Computed values

Compound	Space group	experimental value	Theory	Electron effective mass [m0]
Ba5Nb2O10	Cmc21	-	DFT (r2SCAN)	1.20
Ba3SrPtBi2	Immm	-	r²SCAN+rVV10	0.67
B-Nb2O5	C2/c	Nb2O5 (α): electron mass = 4 m_e (oxygen-deficient, n-type, Seebeck effect)	DFT (r2SCAN)	1.40
PON	Cc	-	DFT (r2SCAN)	0.92